1. Ba8Zn7Rh(CO3)8F16 (Pm): HSE06 calculated bandgap energy 3.4 eV
2. AsBe2P3Sn2 (C2, monoclinic), point defect Cu_Be: the study of a defect (r2SCAN, against HSE06's band edges) formation energy of the defect with the Fermi level at mid-gap, under growth conditions that favour it 0.43 eV, defect formation energy at mid-gap on the lowest-energy site under the most favorable growth conditions 0.43 eV
3. O6P4 (10-1) (P21/m, monoclinic): r2SCAN+rVV10 ionization energy 6.8 eV
4. Y2ScN3 (Immm): r2SCAN total magnetic moment per atom 0.0 μB/atom
5. AlO4V (P-1, triclinic): r2SCAN bulk elastic modulus 122 GPa
6. NYZr4 (C2/c, monoclinic): r2SCAN D_calc 6.06 g/cm3, energy relative to competing phases 72 meV/atom, cohesive energy Ec 5.89 eV/atom, electronic density of states at the Fermi level N(EF) 0.92 per eV per atom
7. Br2ClNbO (C2, monoclinic): evGW0 from r2SCAN minimum direct band gap (evGW0) 4.36 eV
8. BiLa3O2 (C2/m, monoclinic): r2SCAN+rVV10 V/N 29 Å³ per atom
9. Ti13Co8Al9 (R3m): r2SCAN V/N 14 Å³ per atom
10. Bi7O44ScTi16 (P1, triclinic): r2SCANh formation energy from the elements -2.8 eV/atom
11. O48PdRh8Sr7Te8 (C2, monoclinic): r2SCAN formation energy from the elements -1.5 eV/atom
12. N4TaZr3 (01-15) (R-3m, rhombohedral): r2SCAN specific surface energy 1.7 J m⁻²